crystal	system	functional	remark	infrared intensity per cell, sum of the two in-plane polarizations [km/mol]
α-cristobalite SiO2(101) with 4.9 single silanols per nm²	band of the bend of CH bonded to two C and Hf (the 6th highest in wavenumber of 6 such; 3 modes per cell) at the reacting site before the step O-Hf(C5H5)(NMe2)(OH)* + H2O → O-Hf(C5H5)(OH)2* + HNMe2 (earlier: HfCp(NMe2)3 binds at O-H and loses NMe2 as HNMe2, then H2O replaces the grafted group's NMe2 with OH, releasing HNMe2), 1.6 nm² cell	GGA-PBEsol	not checked against measurements; rough, from few k-points	260